compound & symmetry & case & functional & remark & energy of formation [eV] \\
\hline
PdZrTe4 & P-3m1, no. 164 & Vac_Pd×, supercell size: 24 atoms, reference: pure elements & LDA & doubtful: it includes the strain energy of another functional's geometry & 2.30 \\